Calculated properties

Formula & Space group & Method & Result \\
\hline
Br$_8$LiNaPu$_2$ & P2/m & r2SCAN+U & absolute local spin moment on Pu including SOC 4.63 Bohr magnetons \\
Ba3Sr2Ca4Mg3Si6O24 & P3 & r²SCAN & m$_e$* 0.44 m0 \\